Calculated properties

- Ba2LiOsO6 (Fm-3m), neutral Li-on-Os antisite, 40-atom cell: DFT-r2SCAN mean outward displacement of first-shell atoms from the defect site 0.173 angstrom, largest atomic shift in the host crystal 0.217 angstrom
- In8Te2Se3S3 (Pm, no. 6), neutral Se on the S site (Se_S) (site 2 of 3), 32-atom cell: r²SCAN+D3(BJ) mean outward displacement of first-shell atoms from the defect site 0.030 angstrom, largest atomic shift in the host crystal 0.064 angstrom
- Mn2LaSr2O7 (I4mm, no. 107), neutral vacancy on the O sublattice (V_O) (site 2 of 5), 48-atom cell: DFT-r2SCAN mean outward displacement of first-shell atoms from the defect site 0.074 angstrom, largest atomic shift in the host crystal 0.126 angstrom
- Al4GaIr5 (P4/mmm, no. 123), neutral Ir on the Al site (Ir_Al) (site 2 of 2), 40-atom cell: DFT-r2SCAN mean outward displacement of first-shell atoms from the defect site 0.054 angstrom, largest atomic shift in the host crystal 0.061 angstrom
- Al3NiPtRu (P4mm, no. 99), neutral Ni on the Pt site (Ni_Pt), 24-atom cell: DFT-r2SCAN mean outward displacement of first-shell atoms from the defect site -0.027 angstrom, largest atomic shift in the host crystal 0.052 angstrom
- Ag5Pt4 (I4/mmm, no. 139), neutral Ag on the Pt site (Ag_Pt), 27-atom cell: DFT-r2SCAN mean outward displacement of first-shell atoms from the defect site 0.009 angstrom, largest atomic shift in the host crystal 0.046 angstrom
- Zn4IrY (F-43m, no. 216), neutral Ir on the Y site (Ir_Y), 24-atom cell: DFT-r2SCAN mean outward displacement of first-shell atoms from the defect site -0.079 angstrom, largest atomic shift in the host crystal 0.128 angstrom
- NbSc2B6 (P6/mmm, no. 191), neutral vacancy on the B sublattice (V_B), 27-atom cell: DFT-r2SCAN mean outward displacement of first-shell atoms from the defect site 0.131 angstrom, largest atomic shift in the host crystal 0.182 angstrom